Calculated properties

CaTlSCl, sheet, two layers, parallel, Tl over Ca
functional: r2SCAN+rVV10
remark: doubtful
CBM depth below vacuum: 5.9 eV

Po₃Bi₂, 2D sheet, 2L, θ = 180°, Po atop Po
functional: TM
CBM depth below vacuum: 4.4 eV

Ag₂BrI, 2D sheet
functional: LDA
remark: doubtful
CBM depth below vacuum: 4.7 eV

NbS₂H, 2D sheet, bilayer, parallel stacking, S over H
functional: HSE06+D3
CBM depth below vacuum: 4.0 eV

GaSe, 2D sheet, untwisted bilayer, Se over a subsurface Se site of the other layer
functional: LDA
CBM depth below vacuum: 4.2 eV

SrH2S2, sheet, two layers, turned 180°, H over S
functional: PBEsol+D3(BJ)
CBM depth below vacuum: 1.4 eV

MgCaSbI, 2D sheet
functional: HSEsol
CBM depth below vacuum: 3.5 eV

Bi₂Pb₂S₅, 2D sheet, bilayer, parallel stacking, S over Bi
functional: sX-LDA
remark: doubtful: the run may have ended in a false, metastable or unconverged electronic or spin state
CBM depth below vacuum: 5.5 eV